{"formula": "HfSn₂GeO₈", "sg": "#8", "xc": "PBE", "formation energy [eV/atom]": -2.01}
{"formula": "CdAl", "sg": "R-3m", "xc": "LDA", "formation energy [eV/atom]": 0.12}
{"formula": "Bi₂Sb₂SeTe₅", "sg": "#8", "xc": "r²SCAN+D3(BJ)", "remark": "doubtful: it includes the strain energy of another functional's geometry", "formation energy [eV/atom]": -0.21}
{"formula": "KLi₇O₄", "sg": "#215", "xc": "PBE", "formation energy [eV/atom]": -1.55}